Simulation summary

formula, space group, system, functional, result
monoclinic Se3 Ta2, P2₁/m, "(010)-plane biaxial strain: -3%, cell clamped out of plane", PET-OMat-S (machine-learned potential), strain energy 23.23 meV atom⁻¹; average in-plane stress (tensile positive) -6.702 GPa
tetragonal Ca4 Cu1 Zn1, P4/mmm, in the Ca₄AuZn lattice, HSE06, average DOS within approximately ±0.2 eV of the Fermi level 0.756 states/eV per atom